Computed values

CaPd$_{5}$ (#191) by LAK (remark: not checked against measurements) => areal ballistic conductance for transport normal to the (0001) plane 0.873 ×10¹⁵ S/m², areal ballistic conductance for transport normal to the (10$\bar{1}$0) plane 0.593 ×10¹⁵ S/m², areal ballistic conductance for transport normal to the (11$\bar{2}$0) plane 0.606 ×10¹⁵ S/m², areal ballistic conductance for transport normal to the (10$\bar{1}$1) plane 0.841 ×10¹⁵ S/m², orientation-averaged ballistic conductance per unit area 0.757 ×10¹⁵ S/m²
an isolated pair of neutral K and As atoms, lowest electronic state found, spin-unrestricted by scalar-relativistic r2SCAN => N$_{α}$ − N$_{β}$ at R = 0.2 Å 2, N$_{α}$ − N$_{β}$ at R = 0.25 Å 2, N$_{α}$ − N$_{β}$ at R = 0.3 Å 2, N$_{α}$ − N$_{β}$ at R = 0.35 Å 2, N$_{α}$ − N$_{β}$ at R = 0.4 Å 2, N$_{α}$ − N$_{β}$ at R = 0.45 Å 2
clean Ru(0001) surface, Ga atom (bonded to 3 Cl, and to 3 Ru of the surface) of intact adsorbed GaCl3, 0.99 nm⁻² coverage by r2SCAN on r2SCAN+rVV10 geometries (remark: at best metastable, as a reacted form is lower) => Bader atomic charge q(Ga) in the electronic ground state 1.16 e, Bader charge of Ga with the core hole (hole charge included) 1.22 e, ΔN$_{Bader}$ of the adsorbate (core-hole state minus ground state, overestimates charge transfer) 0.88
TiSi$_{2}$ (#70), substrate-free layer, 0.64 nm thick, parallel to the (001) plane, thickness of 3 atomic layers, top surface covered by an ordered layer of adsorbed chlorine at 5.1 atoms nm⁻², lattice parameters ordered a < b < c by DFT (r2SCAN) (remark: not checked against measurements) => surface binding energy per adsorbed Cl atom with respect to ½ Cl$_{2}$ (negative if favourable, not ZPE-corrected) -2.70 eV
gaseous Sc(nPr)3 by PBE0-D3(BJ) => molecular dipole 0.59 D, orbital energy of the HOMO -5.83 eV, computed E$_{LUMO}$ − E$_{HOMO}$ 5.34 eV, vibrational zero-point energy 721.2 kJ/mol, standard-state entropy at 298 K 518 J/(mol K), harmonic IR peak position of the most intense band 2630 cm^-1
P-doped 2H-MoSe$_{2}$ (P63/mmc) with 2.08% of Se sites substituted (6.7×10²⁰ cm⁻³), bulk layered host at its undoped r2SCAN+rVV10 lattice constants, regularly spaced neutral dopants, without spin-orbit effects by LAK on r2SCAN+rVV10 geometries (remark: not checked against measurements) => energy of the conduction valley at 0.25 of the way from K to H relative to the band edge (undoped host) 0.172 eV, change on doping in the energy of the conduction valley at 0.25 of the way from K to H relative to the band edge -0.021 eV, depth of the valence valley at K below the valence band edge (undoped host) 0.315 eV, change on doping in the depth of the valence valley at K below the valence band edge 0.060 eV
Ti-segregated Mo(110)/TiN(001) coincidence interface, one solute atom per 0.84 nm², with TiN strained -1.9% and -4.1% to fit a 12:10 surface-cell match at 26.2° rotation by RPBE (remark: the same calculation in r2SCAN missed its lab check; an idealized interface, with no sites tried inside the TiN; the fracture surfaces are metastable) => Rice-Wang change in work of separation per solute atom, solute on the Mo fracture surface (negative if embrittling) -0.06 eV
product complex of the gas-phase reaction Hf(CH3O)(MeCp)2(CH3) + cyclo[NHSiH2NHSiH2] → Hf(cyclo[NSiH2NHSiH2])(MeCp)2(CH3) + CH3OH, singlet; second reactant: a molecular model of a silazane ring of two Si; surface modeled: silicon nitride by PBE0-D3(BJ)//ωB97X-D3(BJ) (remark: not checked against measurements; a structure keeps a stray imaginary mode) => 298 K enthalpy referenced to the isolated reactants -4.4 kJ/mol
vacancy-compensated Fe-doped Pca2₁ HfO$_{2}$, Fe on 6.25% of cation sites and vacancies on 1.56% of O sites, stress-free, Hf$_{30}$Fe$_{2}$O$_{63}$ SQS supercell, one configuration by r2SCAN+rVV10 => mass density ρ 10.178 g cm⁻³, effective IR-active phonon frequency 301 cm^-1
gas-phase reaction InH2(NHtBu) → InH2(NH2) + Me2C=CH2 by CCSD(T)//PBE0-D3(BJ) (remark: not checked against measurements) => Δ‡H at 298 K (one step) 284.2 kJ/mol
a-SiO$_{2}$ with a surface OH coverage of 4.1 per nm², hexafluoroacetylacetone (enol) adsorbed, cell footprint 1.45 nm² by transition-state theory on optB88-vdW//r2SCAN+rVV10 (remark: not checked against measurements; one patch of a glass that a learned potential made; the slab has a lower form) => Arrhenius activation energy E$_{a}$,des for desorption of the intact molecule, T = 250 °C 0.96 eV, common logarithm of k$_{des}$ in s⁻¹ for the molecularly adsorbed species leaving intact at 150 °C 6.8, common logarithm of k$_{des}$ in s⁻¹ for the molecularly adsorbed species leaving intact at 250 °C 9.0, common logarithm of k$_{des}$ in s⁻¹ for the molecularly adsorbed species leaving intact at 350 °C 10.5, common logarithm of k$_{des}$ in s⁻¹ for the molecularly adsorbed species leaving intact at 450 °C 11.5
melt-quenched amorphous InGaZnO$_{4}$ (quench rate 3 K/ps), O atom (bonded to 2 In and 1 Ga; 2.89 Å from the defect) at an O vacancy (charge +2; the missing O was bonded to 2 In, 1 Ga and 1 Zn; nearest metals In at 2.4 Å, In at 2.5 Å, Zn at 2.5 Å, Ga at 2.9 Å and Ga at 3.4 Å) by LAK on r2SCAN geometries (remark: such values missed their lab check; a learned potential made the glass) => electric quadrupole coupling constant C_Q of the O-17 nucleus 5.25 MHz
clean Mo(110) surface, recoil ejection of Mo from the surface, kick along the outward normal to the Mo atom, which has 10 Mo-Mo bonds to the surface and is outermost, 0.84 nm² cell at 0 K by r2SCAN+rVV10 on r2SCAN geometries (remark: the same calculation in r2SCAN missed its lab check on differences between elements' cohesive energies) => ΔE for removal of neutral Mo to infinity (all atoms frozen) 7.75 eV
surface reaction SiI$_{2}$CH$_{3}$_ads → CH$_{3}$_ads + SiI$_{2}$_ads on NbSi$_{2}$(10$\bar{1}$2), Si termination by rev-vdW-DF2 (remark: this method missed its lab check) => E$_{TS}$ − E$_{IS}$, with the adsorbed reactant as initial state 1.12 eV
H-terminated Si(110) except at the reaction site, reaction GeH3* + H* → GeH2* + H2(g) (elimination from an adsorbed fragment; the group's H leaves with the other site's H) at two bonded surface atoms (Ge-GeH3 and Ge-H), cell cross-section 1.25 nm² parallel to the surface by HSE06-D3(BJ)//r2SCAN+rVV10 (remark: not checked against measurements; may be too high, as the path was followed without spin) => reaction barrier 1.98 eV
Cu(100) with a top layer of composition Cu0.75Zr0.25 by RPBE (remark: the added element's arrangement is assumed) => electron work function 3.5 eV